crystal; space group; theory; atomic volume [Å³ per atom]
TaNiAl2; I4/mmm, no. 139; PET-OMat-S (machine-learned potential); 15